Q: What does GGA-PBEsol give for the (001) surface of Fe6Pt5Ni in Immm (11.2 Å film)?
A: The density of states N(E) averaged over approximately EF ± 0.2 eV is 0.881 states/eV per atom, the spin polarisation of the electronic states near the Fermi level is -34.51 % and the maximum atom-resolved spin moment is 3.061 μ_B.

Task: estimate the HSEsol result for TaNb2Ge2 in #127.
Answer: density of states N(E) averaged over approximately EF ± 0.2 eV 0.439 states/eV per atom

Task: estimate the r2SCAN+D3(BJ) result for Ca4In2O(110) in #141 (8.6 Å film).
Answer: density of states N(E) averaged over approximately EF ± 0.2 eV 0.407 states/eV per atom

Q: What does r2SCAN meta-GGA give for the (10-10) surface of MgLaZn in P-62m (12.7 Å film) (remark: doubtful)?
A: The density of states N(E) averaged over approximately EF ± 0.2 eV is 0.971 states/eV per atom.

Task: estimate the SG4 result for Ta2W3Mo4(11-20) in #164 (6.7 Å film).
Answer: density of states N(E) averaged over approximately EF ± 0.2 eV 0.961 states/eV per atom

Task: estimate the GGA-PBEsol result for the (100) surface of FeGe2 in I4/mcm (11.6 Å film).
Answer: density of states N(E) averaged over approximately EF ± 0.2 eV 0.593 states/eV per atom, spin polarisation of the electronic states near the Fermi level -10.12 % and maximum atom-resolved spin moment 1.250 μ_B

Task: estimate the r2SCAN+rVV10 result for Y3Al(111) in #221 (8.2 Å film).
Answer: density of states N(E) averaged over approximately EF ± 0.2 eV 1.141 states/eV per atom

Q: What does r2SCAN+SOC give for SrCaF2(10-10) in #166 (11.8 Å film)?
A: The density of states N(E) averaged over approximately EF ± 0.2 eV is 0.300 states/eV per atom.

Q: What does r2SCAN+SOC give for Nb2V2C3 in #12?
A: The density of states N(E) averaged over approximately EF ± 0.2 eV is 0.499 states/eV per atom.

Task: estimate the HSE06 hybrid DFT result for TaPd(100) in #129 (6.6 Å film).
Answer: density of states N(E) averaged over approximately EF ± 0.2 eV 0.746 states/eV per atom

Q: What does HSE06 hybrid DFT give for Sc3Pd2(101) in #123 (12.8 Å film)?
A: The density of states N(E) averaged over approximately EF ± 0.2 eV is 0.706 states/eV per atom.

Task: estimate the GGA-PBEsol result for BaMg3(10-11) in #194 (8.2 Å film) (remark: doubtful).
Answer: density of states N(E) averaged over approximately EF ± 0.2 eV 0.976 states/eV per atom

Task: estimate the GGA-PBEsol result for Pd2Ni6N(111) in #225 (8.4 Å film).
Answer: density of states N(E) averaged over approximately EF ± 0.2 eV 1.431 states/eV per atom

Q: What does HISS give for γ-SrRh2As2?
A: The density of states N(E) averaged over approximately EF ± 0.2 eV is 0.310 states/eV per atom.

Q: What does r2SCAN meta-GGA give for a sheet of ScHfTe4 in P2/m (3 layers)?
A: The density of states N(E) averaged over approximately EF ± 0.2 eV is 0.346 states/eV per atom.

Q: What does HSE06 hybrid DFT give for a (001) film of Sc5Si2Te2 (about 11 Å thick (on the ordered crystal's own axes), with Ga for the outermost Sc)?
A: The density of states N(E) averaged over approximately EF ± 0.2 eV is 0.547 states/eV per atom.

Q: What does HSE06 hybrid DFT give for the (100) surface of Pt2Ni in I4/mmm (4.1 Å film)?
A: The density of states N(E) averaged over approximately EF ± 0.2 eV is 0.281 states/eV per atom, the spin polarisation of the electronic states near the Fermi level is -8.78 % and the maximum atom-resolved spin moment is 1.466 μ_B.

Q: What does HSE06 hybrid DFT give for OsAl(110) in #221 (8.5 Å film)?
A: The density of states N(E) averaged over approximately EF ± 0.2 eV is 0.586 states/eV per atom.

Q: What does GGA-PBEsol give for Pt2Cu(0001) in #194 (6.6 Å film) (remark: doubtful)?
A: The density of states N(E) averaged over approximately EF ± 0.2 eV is 1.432 states/eV per atom.

Q: What does v2-sregTM give for the (0001) surface of Ta4Nb3 in R-3m (6.6 Å film)?
A: The density of states N(E) averaged over approximately EF ± 0.2 eV is 1.070 states/eV per atom.

Q: What does r2SCAN meta-GGA give for CoPt5(010) in #65 (5.8 Å film)?
A: The density of states N(E) averaged over approximately EF ± 0.2 eV is 0.834 states/eV per atom and the maximum atom-resolved spin moment is 2.378 μ_B.

Task: estimate the r2SCAN meta-GGA result for a (110)-oriented film of MgMnAu2 (about 9 Å thick).
Answer: density of states N(E) averaged over approximately EF ± 0.2 eV 0.414 states/eV per atom, spin polarisation of the electronic states near the Fermi level -20.47 % and maximum atom-resolved spin moment 4.435 μ_B

Task: estimate the MS-PBEl result for the (100) surface of LaSnO in P4/nmm (10.1 Å film) (remark: doubtful).
Answer: density of states N(E) averaged over approximately EF ± 0.2 eV 0.235 states/eV per atom

Task: estimate the r2SCAN meta-GGA result for a (101)-oriented film of W2Mo (about 12 Å thick ({310} on the underlying cubic axes), with Cr for the outermost W) (remark: doubtful).
Answer: density of states N(E) averaged over approximately EF ± 0.2 eV 0.705 states/eV per atom, spin polarisation of the electronic states near the Fermi level 12.93 % and maximum atom-resolved spin moment 2.711 μ_B

Q: What does GAM give for Fe4Pd5(110) in #139 (11.3 Å film)?
A: The density of states N(E) averaged over approximately EF ± 0.2 eV is 0.965 states/eV per atom, the spin polarisation of the electronic states near the Fermi level is -73.26 % and the maximum atom-resolved spin moment is 3.264 μ_B.

Q: What does GGA-PBEsol give for Rh2Ni3(001) in #71 (12.8 Å film)?
A: The density of states N(E) averaged over approximately EF ± 0.2 eV is 1.920 states/eV per atom, the spin polarisation of the electronic states near the Fermi level is -28.51 % and the maximum atom-resolved spin moment is 0.713 μ_B.

Task: estimate the GGA-PBEsol result for the (001) surface of ScNbB3 in Cmcm (10.9 Å film).
Answer: density of states N(E) averaged over approximately EF ± 0.2 eV 0.413 states/eV per atom

Q: What does HSE06 hybrid DFT give for the (100) surface of Y2ZrCo2 in Immm (5.6 Å film)?
A: The density of states N(E) averaged over approximately EF ± 0.2 eV is 0.550 states/eV per atom.

Task: estimate the optB88-vdW result for Ti5Cu in #65.
Answer: density of states N(E) averaged over approximately EF ± 0.2 eV 1.561 states/eV per atom

Task: estimate the r2SCAN+SOC result for Ca6AuSb2(10-10) in #189 (7.1 Å film).
Answer: density of states N(E) averaged over approximately EF ± 0.2 eV 0.584 states/eV per atom

Task: estimate the HISS result for ZrMn2B2(100) in #139 (10.1 Å film).
Answer: density of states N(E) averaged over approximately EF ± 0.2 eV 0.329 states/eV per atom, spin polarisation of the electronic states near the Fermi level 6.12 % and maximum atom-resolved spin moment 4.089 μ_B

Q: What does HSE06 hybrid DFT give for Ta2NbCo9(0001) in #166 (12.3 Å film)?
A: The density of states N(E) averaged over approximately EF ± 0.2 eV is 0.288 states/eV per atom, the spin polarisation of the electronic states near the Fermi level is 0.64 % and the maximum atom-resolved spin moment is 1.761 μ_B.